{"compound": "one Sb atom dissolved in the fluorosilicate dielectric (SiOF) with 7% F", "system": "in charge state 0, mean value across supercells", "method": "DD-PBE0 on r²SCAN geometries", "remark": "not checked against measurements; the glass is a bond-switching model", "barrier to migrate 10 Å from its lowest site [eV]": 2.04}